Calculated properties

| formula | case | method | remark | electric quadrupole coupling constant C_Q of the O-17 nucleus [MHz] |
|---|---|---|---|---|
| low-density amorphous InGaZnO4 (5.53 g/cm³) | O atom (bonded to 3 In and 1 Zn at 2.12 to 2.22 Å), defect-free quenched configuration #3 | r²SCAN with semicore states | such values missed their lab check; a learned potential made the glass | -1.98 |